Computed values

| Compound | Symmetry | Case | Method | Remark | Result |
|---|---|---|---|---|---|
| CrTiNbN₃ | P3m1 | (0001) in-plane biaxial strain of -3%, no out-of-plane cell relaxation | PBEsol | - | density of states within about 0.2 eV of the Fermi level 0.455 states/eV per atom; spin polarisation near the Fermi level 7.04 %; largest spin moment on one atom 2.068 μB; energy relative to the unstrained cell 41.21 meV/atom; mean in-plane stress, positive in tension -24.38 GPa |
| ordered In₀.₅Ga₀.₅S | - | atomically thin sheet, -1% equibiaxial in-plane strain | optB86b-vdW | doubtful | electron affinity 4.63 eV |
| BaPd₂P₂ | P4/mmm | P = 0.5 GPa | PBE | - | volume 20.9 Å³ per atom |
| Y3CF5 | P-62m | - | SevenNet-l3i5 (machine-learned potential) | - | volume 14.4 Å³ per atom |
| Ga4NPAs2 | Aem2 | - | PBEsol | - | computed band gap 0.38 eV |
| Sr3Nb2O8 | R-3m | - | PET-MAD-S 1.6 (machine-learned potential) | without LO-TO splitting | highest zone-center phonon 861 cm⁻¹ |
| WSSe | - | atomically thin sheet, +2% equibiaxial in-plane strain | GFN1-xTB (tight binding) | - | computed band gap 1.68 eV |
| rutile tungsten dioxide | P4₂/mnm | - | vdW-DF | - | density of states within about 0.2 eV of the Fermi level 0.324 states/eV per atom |